First-principles data

Calculations on the reaction NH2* + aniline → NHPh* + NH3 (surface group's replacement) on Si(100)-(2×1), with one NH2 and one H on each dimer, and every NH2 on the same side of the row (1.18 nm² cell) with RPBE//r²SCAN+rVV10 (remark: not checked against measurements) yield a reactant adsorption energy (negative if bound) of 0.11 eV, a reaction energy from separated reactants to separated products of 0.24 eV, a ΔE_rxn (separated reactants → separated products, best site found) of 0.16 eV, a ΔE (separated reactants → adsorbed products, before desorption) of 0.47 eV and a desorption energy E_des of the gaseous product of -0.23 eV.